DFT results

| Compound | Symmetry | Case | Functional | Remark | Result |
|---|---|---|---|---|---|
| double perovskite Sr2LuNbO6 | - | - | HISS | - | calculated electronic band gap 5.72 eV |
| SnGeBi4Te8 | P2/m | sheet, 2 layers | HSEsol | - | calculated minimum direct energy gap 1.011 eV; direction-averaged hole mass mh (harmonic mean) 1.006 m₀ |
| YNiAu | P21/c | - | HSE06 | - | average DOS within approximately ±0.4 eV of the Fermi level 0.492 states/eV per atom |
| In6NP5 | Pmm2 | Fe substituting for In (site 4 of 4), 1 in 12 | r2SCAN+rVV10 | - | energy of substitution 1.18 eV |
| Ag2 F7 K3 | Ccce | Cu substituting for Ag (CuAg), 1 in 4 | PBEsol | doubtful | cell spin magnetic moment 0.742 Bohr magnetons; maximum atom-resolved spin moment 0.720 Bohr magnetons |
| (110) Al2 Cu4 Sc1 Ti1 surface | I41/amd | 4.3 Å film | HSE06 | - | work function 3.94 eV |
| Mo1 S2 Se2 W1 | P-6m2 | vanadium substituting for W (next to 6 S), 1 in 6 | r2SCAN | doubtful: it includes the strain energy of another functional's geometry | energy of substitution -0.35 eV |
| Co1 Ta2 V3 | R-3m | neutral N at an interstitial site (N_{i}), 24-atom cell, from the pure elements | LAK | doubtful: it includes the strain energy of another functional's geometry | ΔEf -0.32 eV |
| (100) Mo4 Nb1 W2 surface | I4mm | 7.9 Å film | r2SCAN | - | nearest-neighbor distance averaged over all atoms 2.642 angstrom; film thickness t from the outermost nuclear positions 6.238 angstrom; separation of the closest pair of atoms 2.547 angstrom |
| Cu1 Ga1 O4 Pd1 | Imma | neutral Pd vacancy (VPd), 28-atom cell, from the pure elements | LDA | doubtful: it includes the strain energy of another functional's geometry | ΔEf 3.63 eV |
| (100) Cu3 Pt1 surface | I4/mmm | 7.4 Å film | PBEsol | - | average DOS within approximately ±0.2 eV of the Fermi level 0.364 states/eV per atom |
| Sr5InGe2 | Fmmm | neutral Ge-on-In antisite, 32-atom cell, from the pure elements | rev-vdW-DF2 | doubtful: it includes the strain energy of another functional's geometry | ΔEf -0.51 eV |